Calculated properties

When NaRhF6 [R-3, rhombohedral] is calculated with LDA, the net spin moment is 0.3 μB per atom.